Calculated properties

compound; space group; theory; calculated band gap [eV]
Ti₃CN₂; Cmcm, #63; rSCAN; 0.00
ordered Hf₀.₈Zr₀.₂N; I4/m, #87; DFT-PBEsol; 0.00
PbZnSSe; P-6m2, #187; PBE+rVV10L; 0.00
zirconium chloride ZrCl₄; P2/c, #13; DFT (LDA); 3.44